According to HSE06, rock-salt MgS has a calculated largest gap near E$_F$ of 3.757 eV and a calculated occupied-unoccupied gap of 3.757 eV.
According to MACE-MPA-0+D3(BJ) (machine-learned potential), trigonal TiSiC$_2$ [P3m1] has a formation energy from the elements of -0.2 eV atom⁻¹.
At the PBE+D3(BJ) level, P replacing S (site 1 of 4) in trigonal SnHfS$_4$ [P3m1] (1-in-16 replacement) shows a unit-cell edge length a of 3.633 angstrom, a length of lattice vector c of 11.49 angstrom, a doped-site bond distance d$_{avg}$, averaged over the 3 nearest neighbours of 2.569 angstrom and a relative change in volume per atom of -1.591 %.
According to HSE06@PBE, a neutral Ge-on-Zr antisite defect (8-fold site) in tetragonal Zr$_3$GeO$_8$ [I$\bar{4}$2m] (24-atom supercell) has a calculated largest gap near E$_F$ of 3.643 eV and a calculated occupied-unoccupied gap of 3.643 eV.
At the PBE level, SrTa3C6 [R3m] shows a volumetric mass density of 9.277 g cm⁻³, a mean nearest-neighbour distance of 1.739 angstrom, a unit-cell edge length a of 11.44 angstrom, a length of lattice vector c of 3.331 angstrom and a mean interatomic distance between tantalum and its 6 nearest neighbouring atoms of 2.235 angstrom.
According to PBE, Ruddlesden-Popper PbBa$_2$O$_4$ [I4/mmm] has a formation energy from the elements of -2.0 eV atom⁻¹.
At the r²SCAN+rVV10 level, a two-dimensional crystal of r-BN [R3m] (number of layers: 2) (remark: doubtful) shows an ionisation energy of 6.1 eV.
According to vdW-DF-cx, the (11$\bar{2}$0) surface of hexagonal PtNi [P$\bar{6}$m2] (8.2 Å thick layer) has a net magnetic moment μ of 0.6 μB per atom.